Calculated properties

PBEsol predicts that wurtzite ZnO doped with 8.33% Be on the cation sites ((0001) thin film under +3% biaxial strain, one quasirandom Zn₄₄Be₄O₄₈ supercell, monodomain state) (remark: not checked against measurements) has an elastic constant C11 of 197 GPa, an elastic constant C12 of 104 GPa, an elastic constant C13 of 99 GPa, an elastic constant C33 of 172 GPa and an elastic constant C44 of 45 GPa.
LDA predicts that polar orthorhombic (Pca21) ZrO₂ with Sc on 6.25% of the cation sites and W on 3.12% of the cation sites (fully relaxed (zero stress), one Zr₂₉Sc₂WO₆₄ SQS realization, single ferroelectric domain, Voigt axes 1 ∥ long lattice vector and 3 ∥ P counted from fluorite) (remark: not checked against measurements) has an elastic constant C11 of 387 GPa, an elastic constant C22 of 386 GPa, an elastic constant C33 of 368 GPa, an elastic constant C23 of 130 GPa, an elastic constant C13 of 122 GPa and an elastic constant C12 of 158 GPa.
HSE06 gives polar orthorhombic (Pca21) HfO₂ with Y on 3.12% of the cation sites and P on 3.12% of the cation sites (fully relaxed (zero stress), one Hf₃₀YPO₆₄ SQS realization, single ferroelectric domain, Voigt axes 1 ∥ long lattice vector and 3 ∥ P counted from fluorite) (remark: not checked against measurements) an elastic constant C11 of 327 GPa, an elastic constant C22 of 379 GPa, an elastic constant C33 of 376 GPa, an elastic constant C23 of 132 GPa, an elastic constant C13 of 100 GPa and an elastic constant C12 of 124 GPa.
r²SCAN gives polar orthorhombic (Pca21) ZrO₂ with La on 9.38% of the cation sites and V on 9.38% of the cation sites (fully relaxed (zero stress), one Zr₂₆La₃V₃O₆₄ SQS realization, single ferroelectric domain, Voigt axes 1 ∥ long lattice vector and 3 ∥ P counted from fluorite) (remark: not checked against measurements; the polar phase is strongly distorted) an elastic constant C11 of 193 GPa, an elastic constant C22 of 297 GPa, an elastic constant C33 of 311 GPa, an elastic constant C23 of 115 GPa, an elastic constant C13 of 63 GPa and an elastic constant C12 of 79 GPa.
r²SCAN gives Al/H co-substituted polar orthorhombic ZrO₂, Al at 3.12% of the cation sublattice and H at 1.56% of the anion sublattice (fully relaxed (zero stress), one Zr₃₁AlO₆₃H SQS realization, single ferroelectric domain, Voigt axes 1 ∥ long lattice vector and 3 ∥ P counted from fluorite) (remark: not checked against measurements) an elastic constant C11 of 338 GPa, an elastic constant C22 of 378 GPa, an elastic constant C33 of 371 GPa, an elastic constant C23 of 124 GPa, an elastic constant C13 of 99 GPa and an elastic constant C12 of 129 GPa.
r²SCAN+rVV10 predicts that polar orthorhombic (Pca21) ZrO₂ with Si on 3.12% of the cation sites and Ti on 3.12% of the cation sites (fully relaxed (zero stress), one Zr₃₀SiTiO₆₄ SQS realization, single ferroelectric domain, Voigt axes 1 ∥ long lattice vector and 3 ∥ P counted from fluorite) (remark: not checked against measurements; the polar phase is strongly distorted) has an elastic constant C11 of 287 GPa, an elastic constant C22 of 403 GPa, an elastic constant C33 of 407 GPa, an elastic constant C23 of 144 GPa, an elastic constant C13 of 112 GPa and an elastic constant C12 of 125 GPa.
r²SCAN+rVV10 predicts that polar orthorhombic (Pca21) HfO₂ with Sr on 3.12% of the cation sites and W on 3.12% of the cation sites (fully relaxed (zero stress), one Hf₃₀SrWO₆₄ SQS realization, single ferroelectric domain, Voigt axes 1 ∥ long lattice vector and 3 ∥ P counted from fluorite) (remark: not checked against measurements) has an elastic constant C11 of 366 GPa, an elastic constant C22 of 398 GPa, an elastic constant C33 of 382 GPa, an elastic constant C23 of 130 GPa, an elastic constant C13 of 107 GPa and an elastic constant C12 of 143 GPa.
r²SCAN+rVV10 gives wurtzite ZnS doped with 50% Mg on the cation sites (σ = 0, monodomain, single SQS configuration, Zn₂₄Mg₂₄S₄₈) (remark: not checked against measurements) an elastic constant C11 of 106 GPa, an elastic constant C12 of 57 GPa, an elastic constant C13 of 47 GPa, an elastic constant C33 of 116 GPa and an elastic constant C44 of 23 GPa.
PBEsol predicts that polar orthorhombic (Pca21) HfO2 with La on 3.12% of the cation sites and P on 3.12% of the cation sites (stress-free, one quasi-random Hf30LaPO64 cell, single domain, axis 1 the long one and 3 along the polarization as counted from fluorite) (remark: not checked against measurements) has an elastic constant C11 of 335 GPa, an elastic constant C22 of 353 GPa, an elastic constant C33 of 353 GPa, an elastic constant C23 of 133 GPa, an elastic constant C13 of 114 GPa and an elastic constant C12 of 132 GPa.